r2SCAN run on BaLaAu (No. 63) finished: minimum La–Au interatomic distance = 3.07 Å, minimum Ba–Au interatomic distance = 3.53 Å
r2SCAN run on Sr2InGaO5 (No. 36) finished: minimum Ga–O interatomic distance = 1.84 Å, minimum In–O interatomic distance = 2.17 Å, minimum Sr–O interatomic distance = 2.49 Å
r2SCAN run on YCoAl4 (No. 51) finished: minimum Co–Al interatomic distance = 2.28 Å, minimum Y–Co interatomic distance = 2.86 Å
r2SCAN run on NaLiUS3 (No. 11) finished: minimum Li–S interatomic distance = 2.58 Å, minimum U–S interatomic distance = 2.59 Å, minimum Na–S interatomic distance = 2.81 Å
r2SCAN run on Sr2Pd5Au12 (No. 166) finished: minimum Pd–Au interatomic distance = 2.73 Å, closest Pd–Pd contact distance = 2.75 Å, minimum Sr–Pd interatomic distance = 3.24 Å
r2SCAN run on SrPO3F (P21/c) finished: minimum P–O interatomic distance = 1.51 Å, minimum P–F interatomic distance = 1.61 Å, minimum Sr–O interatomic distance = 2.52 Å
r2SCAN+U run on Ag5Cu2F12 (No. 8) finished: minimum Cu–F interatomic distance = 1.87 Å, minimum Ag–F interatomic distance = 2.11 Å
r2SCAN+rVV10 run on C15H17BrN2O4 (No. 4) finished: minimum H–N interatomic distance = 1.02 Å, minimum C–H interatomic distance = 1.08 Å, minimum C–O interatomic distance = 1.21 Å, minimum C–N interatomic distance = 1.36 Å, closest C–C contact distance = 1.39 Å, minimum C–Br interatomic distance = 1.98 Å
r2SCAN+U run on CsLiUBr6 (No. 163) finished: minimum Li–Br interatomic distance = 2.78 Å, minimum U–Br interatomic distance = 2.79 Å, minimum Cs–Br interatomic distance = 3.64 Å
r2SCAN run on LaCo2Cu (No. 166) finished: minimum Co–Cu interatomic distance = 2.40 Å, minimum La–Co interatomic distance = 2.67 Å
r2SCAN run on Nb2CrRh9 (No. 123) finished: minimum Cr–Rh interatomic distance = 2.69 Å, closest Rh–Rh contact distance = 2.69 Å, minimum Nb–Rh interatomic distance = 2.72 Å
r2SCAN run on YIrPtGe2 (No. 129) finished: minimum Pt–Ge interatomic distance = 2.43 Å, minimum Ir–Ge interatomic distance = 2.47 Å, minimum Y–Ge interatomic distance = 3.18 Å
r2SCAN+rVV10 run on NaLiSnSe2 (No. 12) finished: minimum Li–Se interatomic distance = 2.49 Å, minimum Sn–Se interatomic distance = 2.69 Å, minimum Na–Se interatomic distance = 2.85 Å
r2SCAN run on Y2Mg3In4 (Cmce) finished: minimum Mg–In interatomic distance = 2.81 Å, minimum Y–In interatomic distance = 3.31 Å
r2SCAN run on W7Co6 (No. 166) finished: closest Co–Co contact distance = 2.34 Å, minimum W–Co interatomic distance = 2.46 Å, closest W–W contact distance = 2.54 Å
r2SCAN run on TaPt6Ga (No. 123) finished: closest Pt–Pt contact distance = 2.76 Å, minimum Ta–Pt interatomic distance = 2.76 Å, minimum Pt–Ga interatomic distance = 2.79 Å